First-principles data

Compound & Space group & Theory & Compression modulus [GPa] \\
\hline
CaAu & Cmcm, orthorhombic & r²SCAN & 53 \\